Calculated properties

Calculations on TlOsI6 (R-3m, no. 166) with HSE yield a net magnetization of 0.00 μB/atom.